With r2SCAN, we obtain for Ru at the Σ3 (111)[1-10] symmetric tilt grain boundary (coherent twin) in fcc Rh (substituting for Rh, 1.33 solute atoms per nm²) (remark: the solute's site lies off the boundary plane) a minimum Ru–Rh separation of 2.67 angstrom, a Bader partial charge on the Ru solute of 0.23 e and an extra boundary-normal displacement of the grains compared with the clean boundary (positive = expansion) of 0.00 angstrom.